Computed values

DFT-r2SCAN gives Ni2Al3 [P-3m1] (D5₁₃, tension along [10-10] with the transverse and shear stresses relaxed to zero) an interatomic distance of the most elongated Ni-Al neighbor pair at 0% strain in tension of 2.417 Å, an interatomic distance of the most elongated Ni-Al neighbor pair at 1% strain in tension of 2.437 Å, an interatomic distance of the most elongated Ni-Al neighbor pair at 2.5% strain in tension of 2.466 Å, an interatomic distance of the most elongated Ni-Al neighbor pair at 5% strain in tension of 2.517 Å, an interatomic distance of the most elongated Ni-Al neighbor pair at 7.5% strain in tension of 2.568 Å and an interatomic distance of the most elongated Ni-Al neighbor pair at 10% strain in tension of 2.619 Å.